DFT results

Compound & Case & Method & Remark & Harmonic frequency ω of the band's lowest-frequency mode [cm-1] & Harmonic wavenumber of the highest mode in the band [cm-1] \\
\hline
alpha-cristobalite SiO$_{2}$ (101) surface carrying 4.9 × 10¹⁴ single silanols/cm² & band of the umbrella of CH3 bonded to O (3 modes per cell) at the reacting site before the step O-Hf(OMe)3* + H2O → O-Hf(OH)(OMe)2* + MeOH (earlier: Hf(OMe)4 monomer binds at O-H and loses OMe as MeOH), 1.6 nm² cell & r2SCAN+rVV10 & such values missed their lab check in r2SCAN+rVV10 & 1466 & 1473 \\